Task: estimate the r2SCAN+rVV10 result for Ti4Si3Ge (Fmmm).
Answer: N(E) within ~0.4 eV of E<sub>F</sub> 0.561 states/eV per atom

Task: estimate the PBEsol result for a bismuth-for-silicon substitution (Bi<sub>Si</sub>) in tetragonal ThRh<sub>2</sub>Si<sub>2</sub> (No. 139) (1 in every 10 substituted).
Answer: N(E) within ~0.4 eV of E<sub>F</sub> 0.560 states/eV per atom